Calculated properties

At the r2SCAN+U+rVV10 level, Cu3Te2O6Cl2 [C2/m] shows a 3p orbital population per Cl atom (occupied states) of 5.6, an occupied Cl 3p band center relative to the valence band maximum of -1.81 eV, a 2p orbital population per O atom (occupied states) of 5.1 and an occupied O 2p band center relative to the valence band maximum of -3.16 eV.